{"formula": "cubic CaAlBr6", "sg": "Fm-3m, cubic", "xc": "AM05", "volume per atom [Å³ per atom]": 37.2}
{"formula": "monoclinic Cs4Rb4ZnHgBi4", "sg": "C2/m, monoclinic", "xc": "DD-RSH-CAM", "computed minimum direct band gap [eV]": 1.362}